Computed values

- Ni1 Si2 Ti1 (No. 123), neutral V(Si) center, periodic cell with 32 atoms: DFT-PBE mean outward shift of the defect site's first shell of neighbours -0.029 Å, largest shift of a host atom 0.210 Å
- ε-FeSi-type nickel monosilicide, (001) surface plane, d_slab = 4.5 Å: DFT-PBE surface energy 0.93 J/m²
- Ge3 N8 Si2 Zr1 (No. 44), Sn(Ge) center (6-fold site), 1/6 substitution: HSE06@PBE calculated widest gap near the Fermi level 2.697 eV, calculated gap between filled and empty levels 2.697 eV
- ordered In0.5Ga0.5S (No. 186), Pb(In) center, 1/8 substitution: DFT (LDA) (remark: doubtful: it includes the strain energy of another functional's geometry) substitution energy 1.65 eV